formula & space group & theory & remark & net spin moment [μ_B/atom] \\
\hline
monoclinic Cu2SnPS4F & #3 & r2SCAN+rVV10 & - & 0.0 \\
orthorhombic Y2Fe3RhGe4 & #72 & r²SCAN & the magnetic order is undecided & 0.0 \\
SnO & P21/c & r2SCAN+U+rVV10 & - & 0.0 \\
monoclinic Co2Fe2VO6(PO4) & #5 & r2SCAN+U & - & 0.0 \\
trigonal Hf3V7CrAl & #156 & r²SCAN & the magnetic order is undecided & 0.0 \\
In2TeSe & Cm & r2SCAN+rVV10 & - & 0.0 \\
trigonal Ru3Au5 & #164 & r²SCAN & - & 0.0 \\
cubic Sr4SiP4 & #218 & LAK & - & 0.0 \\
cubic CoPt2Te4 & #227 & vdW-DF-cx & - & 0.0 \\
tetragonal Mg7Ni2Mn7O16 & #111 & r2SCAN+U & - & 0.0 \\
orthorhombic Lu2Zr2O7 & #38 & r²SCAN & - & 0.0 \\
trigonal NaSc3Sb2O8 & #164 & r2SCAN+rVV10 & - & 0.0 \\
Hf6Zr2C & I4/mmm & r²SCAN & - & 0.0 \\
orthorhombic VCrCo2Si2 & #26 & r²SCAN & - & 0.0 \\
monoclinic Cs2Cu2Te7Se & #4 & r2SCAN+rVV10 & - & 0.0 \\
tetragonal SrLa2Fe2O7 & #107 & r2SCAN+U & - & 0.0 \\
Zr3O2 & Ama2 & r²SCAN & - & 0.0 \\
monoclinic V4Mo3O19 & #11 & r2SCAN+rVV10 & - & 0.0 \\
tetragonal YMn2Al2 & #139 & r²SCAN & - & 0.0 \\
monoclinic KInSn4S10 & #12 & r2SCAN+rVV10 & - & 0.0 \\
triclinic SrCo2NbN3 & #1 & r²SCAN & - & 0.3 \\
hexagonal Sc3InSe6 & #187 & r2SCAN+rVV10 & - & 0.0 \\
monoclinic Pd5Te4 & #14 & r2SCAN+rVV10 & - & 0.0 \\
Ni2MnGeO6 & R3 & r2SCAN+U & - & 0.1 \\